First-principles data

Formula, Symmetry, Case, Method, Remark, Result
amorphous phase of GeS₂, -, "reaction Ge-S + HCl → Ge-Cl + H-S of one molecule with one Ge-S bond, one typical bond, r = 2.27 Å, θ(Ge–S–Ge) = 82°, nearest neighbors of attacked Ge: 4 S, of leaving S: 2 Ge", rev-vdW-DF2 on r²SCAN+rVV10 geometries, "barely checked against measurements; a learned potential made the glass; probably about 0.2 eV too low, to judge by coupled cluster on molecules; a higher saddle may lie on the way", transition state energy ETS (referenced to the free gas and pristine glass) 0.73 eV; reaction barrier measured from the molecule's most stable state beside the bond 1.06 eV
Zn atom occupying an Ni site in amorphous Ni₅₅W₄₅, -, mean value over the sites sampled, DFT-r2SCAN, this method missed its lab check; a learned potential made the glass; some hops end in hardly any well; only 1 site gave a value; sites were chosen for an easy hop of the host's atom, "vacancy-mechanism activation energy referenced to Ni self-diffusion, ΔEm − Eb with Eb positive for attraction 0.12 eV"
"aminated monoclinic HfO2(001), with 3.8 bridging NH2 and 3.8 bridging OH per nm²", -, "F atom (bonded to Mo; accepting an H bond from N, accepting an H bond from O; one of 4 alike) of intact adsorbed MoF6, coverage 0.95 per nm²", PBEsol ΔSCF on r²SCAN+rVV10 geometries, "its lab check passed, but had no case like this; the surface is metastable, as it has a lower form; at best metastable, as a reacted form is lower", "F 1s BE (vs. E_vac of the adsorbate-free surface, one-point calibration to experiment) 689.48 eV"
CH₃CHOH adsorbed on the (111) face of rhodium already covered with 1.9 cyclopentadienyl ligands per square nanometer, -, surface cell area 1.57 nm², optB88-vdW//rev-vdW-DF2, the same calculation in rev-vdW-DF2 missed its lab check on clean surfaces; the clean surface's cell may differ in width, change in adsorption energy relative to the clean surface (positive = weaker binding) 0.09 eV
alpha-quartz SiO₂, "P3₂21, #154", "C_Si-Hf_Si pair, charge +1, spin 1/2, about C1 symmetry, nucleus: O with 1 Si at 1.68 Å, with the most spin", DD-PBE0 on HSE06 geometries, -, ¹⁷O Fermi contact term -53.7 MHz; ¹⁷O anisotropic HFCC A_aniso (A∥ = A_iso + 2A_aniso) -137 MHz; ¹⁷O quadrupole coupling constant -15.8 MHz; integrated spin magnetization in the atom's Voronoi volume 0.938 electrons
wurtzite AlN, -, "Li_Al-S_N pair, charge 0, spin 1/2, about Cs symmetry, nucleus: Al with 4 N at 1.87 to 1.90 Å, 1.9 Å from the atom with the most spin, mean of 2 alike", DFT-HSE06, the isotropic part lacks core polarization, ²⁷Al isotropic hyperfine coupling constant -27.2 MHz; axial part b of the aluminum-27 hyperfine interaction (A∥ = A_iso + 2b) 1.20 MHz
aqueous cleavage of the Ti-N bond of Ti(OH)3-NHTi(OH)3 (a cluster model of the oxidised surface of a nitride of Ti) by water (helped by NH3), -, "3 additional explicit water molecules, 1 M etchant, hydrolysis", ωB97M-V/SMD//B3LYP-D4, "this method missed its lab check; the metal has fewer neighbors than in many solids, so may react far more easily than its film; the metal may hold too few waters; ωB97M-V's barriers on metals are below measured ones; forms with a further bridge, which can be much lower, were left out", "gas-phase electronic energy component of the Gibbs free energy of activation at 25 °C 22.0 kJ mol⁻¹; solvation contribution to the Gibbs free energy of activation (implicit solvent, 25 °C) 11.9 kJ mol⁻¹; zero-point energy contribution to the Gibbs free energy of activation at 25 °C -14.5 kJ mol⁻¹; thermal enthalpy term in the activation free energy at 25 °C 2.5 kJ mol⁻¹; entropy term (-TΔS) of the free energy barrier at 25 °C -5.7 kJ mol⁻¹"
SiO₂ on the (0001) and (000-1) surfaces of 4H-SiC, -, Si atom (bonded to 3 O at 1.64 to 1.67 Å and 1 Si at 2.63 Å; 1.3 Å from the defect's centre; 3.6 Å into the amorphous SiO2 from the interface at the C face (000-1) of 4H-SiC) at an O vacancy (charge 0; 2.5 Å into the amorphous SiO2 from the interface at the C face (000-1) of 4H-SiC) in a stack, HSE06 ΔSCF, atoms' shifts narrowly missed their lab check; one small model of the interface; the frozen core made Si's shifts 12% too large in test molecules, defect-induced shift in the Si 2p binding energy of the same atom -0.85 eV
amorphous phase of Y₂Si₂O₇, -, "one H2 molecule, at one cell's bottleneck, in a ring of 3 Y, 3 Si and 6 O atoms, centred 1.97 Å from the nearest atom of the undisturbed glass, closest contact H to O 1.90 Å", r²SCAN on r²SCAN+rVV10 geometries, not checked against measurements; a learned potential made the glass, "activation energy for permeation, from the gas phase to the top of the easiest path through the glass 0.97 eV; bottleneck energy of the easiest diffusion path through the glass, relative to the most stable site 0.97 eV"
(2×1) reconstruction of clean Si(001), -, "band of the bend of SiH bonded to three Si (2 modes per cell) at the reacting site after the step GeH3CH3(g) → GeH2CH3* + H* (at the two atoms of one dimer (bare Si and bare Si)), cell area 2.4 nm²", DFT-PBEsol, not checked against measurements; the product may have lower forms, absolute IR intensity A per cell (E-field perpendicular to the surface) 0.4 km/mol
amorphous In-Ga-O with In:Ga = 1:2, -, "Ga atom (bonded to 4 O; 2.83 Å from the defect) at an O vacancy with one H 3.4 Å away (charge +1; as H on metal; the missing O was bonded to 1 In and 3 Ga; the metals nearest to the vacant site are Ga at 1.8 Å, Ga at 2.0 Å, Ga at 2.2 Å, In at 2.7 Å and Ga at 3.3 Å)", LAK on r²SCAN geometries, such values missed their lab check; a learned potential made the glass, ⁷¹Ga QCC (C_Q) 29.4 MHz
hafnon (HfSiO₄), -, "N_O-N_O pair, charge +1, spin 1/2, about C1 symmetry, nucleus: Hf with 6 O at 2.04 to 2.40 Å and 2 N at 2.14 to 2.25 Å, 2.14 Å from the atom with the most spin", r²SCAN on HSE06 geometries, "a lower, rearranged state exists", integrated spin magnetization in the atom's Voronoi volume 0.006 electrons